HSE06+D3 predicts that Cu2O4PdTl [I4/mmm] has a calculated band gap Eg of 1.32 eV.

r2SCAN+rVV10 predicts that cesium copper tribromide [I4/mcm] has a mass density of 4.91 g/cm^3, a cohesive energy Ec of 2.99 eV atom⁻¹ and a density of states at the Fermi energy of 0.156 per eV per atom.

DD-RSH-CAM with spin-orbit coupling gives thallium oxychloride [Pmmn] a calculated band gap Eg of 2.84 eV.

r2SCAN gives neptunium trioxide [R-3m] a heat of formation of -2.23 eV atom⁻¹.